First-principles data

Compound & Symmetry & System & Theory & Remark & Result \\
\hline
molybdenum(VI) oxide & - & freestanding sheet, +3% in-plane biaxial strain & PBE0@PBE & - & calculated minimum direct energy gap 5.331 eV \\
Al7 Co2 Ni5 & P2/m & - & MACE-MPA-0 (machine-learned potential) & without LO-TO splitting & top zone-centre optical mode 350 cm-1 \\
Cu3 Fe3 S1 Se5 & P3m1 & under biaxial strain of +3% in the (0001) plane, other dimensions fixed & rev-vdW-DF2 & - & average nearest-neighbor distance ⟨d$_{NN}$⟩ 2.366 Å; shortest Se–neighbor distance in the first coordination shell 2.371 Å; largest Se–ligand distance in the first coordination shell 2.557 Å \\
hexagonal lithium phosphide & P6$_3$/mmc & biaxially strained by +3% in the (0001) plane & DFT (r2SCAN) & - & E$_{strain}$ 9.456 meV/atom; half-trace of the in-plane stress tensor (compression negative) 3.221 GPa \\